Q: What does r²SCAN+rVV10 give for VNb₃O₁₀ (Pm) (remark: doubtful: it includes the strain energy of another functional's geometry)?
A: The enthalpy of formation is -2.8 eV per atom.